Calculated properties

According to r2SCAN meta-GGA, the VZrP(210) surface in Pnma (P termination above Zr) has a γ<sub>surf</sub> of 2.1 J m-2.

At the r2SCAN meta-GGA level, the VAgTeO<sub>5</sub>(001) surface in P2<sub>1</sub>/c (2 O termination above V) shows a γ<sub>surf</sub> of 0.6 J m-2.

According to r2SCAN meta-GGA, the Pt<sub>3</sub>MnLa<sub>2</sub>Si<sub>4</sub>(112) surface in P-4m2 (Pt termination above Si) has a γ<sub>surf</sub> of 1.4 J m-2.

At the r2SCAN meta-GGA level, the SnMnSb<sub>2</sub>O<sub>8</sub>(010) surface in Cmmm (2 O termination above MnSnSb<sub>2</sub>O<sub>4</sub>) shows a γ<sub>surf</sub> of 0.7 J m-2.

According to r2SCAN+rVV10, the In<sub>4</sub>Sb<sub>3</sub>As(100) surface in P-43m (a half layer of Sb termination above 2 In) has a γ<sub>surf</sub> of 0.7 J m-2.

At the r2SCAN meta-GGA level, the Pd<sub>2</sub>Ta(011) surface in Immm (Pd termination above Ta) shows a γ<sub>surf</sub> of 2.5 J m-2.

At the r2SCAN meta-GGA level, the Pt<sub>2</sub>Fe(001) surface in Cmcm (Pt2Fe termination above Pt2Fe) shows a γ<sub>surf</sub> of 2.2 J m-2.

According to r2SCAN meta-GGA, the nickel disilicide(001) surface in Cmce (a half layer of Si termination above Si) has a γ<sub>surf</sub> of 1.5 J m-2.